Calculated properties

r²SCAN molecular dynamics predicts that one impact of a neutral 25 eV Ar atom on bare amorphous InGaZnO4 (incident along the normal, on a line that passes 0.86 Å from O 2.0 Å below the top and 1.02 Å from Zn 2.0 Å below the top, slab at 0 K) (remark: one trajectory, not a mean; a learned potential made the glass) has a final KE of the retained atoms (t = 218 fs) of 8.28 eV, a potential-energy increase ΔE_p in the final frame, at 218 fs of 11.77 eV and an energy transferred to the surrounding solid, modelled by damping, over the full 218 fs trajectory of 2.41 eV.

r²SCAN molecular dynamics predicts that one impact of a neutral 50 eV Ar atom on dimerized Si(100) (2×1) with a single Cl chemisorbed on every dimer atom (incident at 75° from the normal, on a line that passes 0.97 Å from Cl 1.9 Å above the top and 0.70 Å from Cl 1.9 Å above the top, slab at 0 K) (remark: one trajectory, not a mean) has a final KE of the retained atoms (t = 567 fs) of 1.35 eV, a potential-energy increase ΔE_p in the final frame, at 567 fs of 1.07 eV and an energy transferred to the surrounding solid, modelled by damping, over the full 567 fs trajectory of 3.04 eV.

r²SCAN molecular dynamics gives one impact of a neutral 25 eV Ar atom on α-quartz SiO₂(0001) slab carrying 9.7 geminal silanols per nm², onto which 5.6 HCl per nm² were placed (incident along the normal, on a line that passes 1.41 Å from Cl 2.6 Å above the top and 1.92 Å from H 2.7 Å above the top, slab at 0 K) (remark: the total energy wasn't well conserved; one trajectory, not a mean) a final KE of the retained atoms (t = 539 fs) of 3.23 eV, a potential-energy increase ΔE_p in the final frame, at 539 fs of 4.10 eV and an energy transferred to the surrounding solid, modelled by damping, over the full 539 fs trajectory of 16.61 eV.

r²SCAN molecular dynamics gives one impact of a neutral 35 eV Ar atom on rearranged form of amorphous Si3N4 with F and NH (incident along the normal, aimed at a point 0.1 Å from the middle of the widest gap between the top atoms, on a line that passes 0.24 Å from H 1.7 Å below the top and 0.37 Å from N 2.5 Å below the top, slab at 0 K) (remark: the slab is thin for this impact; one trajectory, not a mean; a learned potential made the glass) a final KE of the retained atoms (t = 287 fs) of 5.37 eV, a potential-energy increase ΔE_p in the final frame, at 287 fs of 12.61 eV and an energy transferred to the surrounding solid, modelled by damping, over the full 287 fs trajectory of 13.94 eV.

r²SCAN molecular dynamics predicts that one impact of a neutral 25 eV Ar atom on TiN(111), with a full layer of NH in the places of the next N (incident along the normal, on a line that passes 1.44 Å from H 1.0 Å above the top and 1.54 Å from H 1.0 Å above the top, slab at 0 K) (remark: one trajectory, not a mean) has a final KE of the retained atoms (t = 237 fs) of 6.75 eV, a potential-energy increase ΔE_p in the final frame, at 237 fs of 9.10 eV and an energy transferred to the surrounding solid, modelled by damping, over the full 237 fs trajectory of 5.28 eV.

r²SCAN molecular dynamics gives one impact of a neutral 50 eV Ar atom on two-dimensional MoS₂ monolayer (incident at 55° from the normal, on a line that passes 1.18 Å from S at the top and 1.53 Å from S at the top, slab at 0 K) (remark: one trajectory, not a mean) a final KE of the retained atoms (t = 701 fs) of 6.42 eV, a potential-energy increase ΔE_p in the final frame, at 701 fs of 7.47 eV and an energy transferred to the surrounding solid, modelled by damping, over the full 701 fs trajectory of 5.40 eV.